- CsFe2PTe (space group #107): r²SCAN volume 26 Å^3/atom
- Sc2Ni6B (space group #225): r²SCAN volume 12 Å^3/atom
- SrH2SiO4 (space group I-42d): r²SCAN volume 11 Å^3/atom
- Sr2TcO4 (space group #139): r²SCAN volume 14 Å^3/atom